Computed values

Q: What does r²SCAN give for an H atom (neighbours Ga at 1.56 Å (which has 3 O); nearest O at 2.60 and 2.62 Å) at interstitial H (charge -1; as H on metal; nearest metals Ga at 1.6 Å, Zn at 2.5 Å, Zn at 2.8 Å, Ga at 3.1 Å and Ga at 3.2 Å) in amorphous InGaZnO4 (cooled at 270 K/ps) (remark: such values missed their lab check, which had only other elements; a learned potential made the glass; usually not the lowest form at this charge)?
A: The nuclear quadrupole coupling constant C_Q of ²H is 0.076 MHz and the η$_{Q}$ is 0.01.